DFT results

Within PET-OMat-S (machine-learned potential), Co1 Fe2 Ni3 (C2) is found to have an enthalpy of formation of -0.03 eV per atom.
A nanosheet of Ge1 S2 Sb2 Te2 (R3m) (1-layer-thick film) was studied in HSE06, where its calculated lowest direct band-gap energy E$_{dir}$ equals 0.478 eV.